Calculated properties

When trigonal Rb2GeF6 is calculated with HSE06 hybrid DFT, the theoretical band gap is 8.55 eV.
We ran r2SCAN meta-GGA on Cs2TlGaH6 in Fm-3m and found that its theoretical band gap is 0.64 eV.
When Ca2YH7 in Imm2 is calculated with r2SCANh, the theoretical band gap is 0.99 eV.
We ran HSE06 hybrid DFT on CsCuO in I4/mmm and found that its theoretical band gap is 2.46 eV.
We ran HSE06 hybrid DFT on K3NaPt2As4 in Pc and found that its theoretical band gap is 1.10 eV.
We ran evGW0 on TiGe2O6 in Pnnm and found that its theoretical band gap is 3.93 eV.
When Cs3YF6 in R-3 is calculated with HSE06 hybrid DFT, the theoretical band gap is 8.22 eV.
When LiMnO2 in Pnma is calculated with r2SCAN+U+rVV10, the theoretical band gap is 1.90 eV.
When CoFeO2(OH)2 in Pm is calculated with r2SCAN+rVV10, the theoretical band gap is 1.21 eV.
When Li4(PO4)F in Cc is calculated with HSE06 hybrid DFT, the theoretical band gap is 8.12 eV.
We ran r2SCAN meta-GGA on Fe3P in I-4 and found that its theoretical band gap is 0.00 eV.
When LiFe(AsO4)(OH) in P-1 is calculated with r2SCAN+U, the theoretical band gap is 2.87 eV.
We ran r2SCAN+U on CaTiGeO5 in C2/c and found that its theoretical band gap is 3.39 eV.
We ran HSE06 hybrid DFT on PbMgB2O5 in P-1 and found that its theoretical band gap is 3.81 eV.
We ran HSE06 hybrid DFT on MgBe2Se3 in Cmc21 and found that its theoretical band gap is 4.07 eV.
We ran r2SCAN+rVV10 on NaAuSi in Imma and found that its theoretical band gap is 0.00 eV.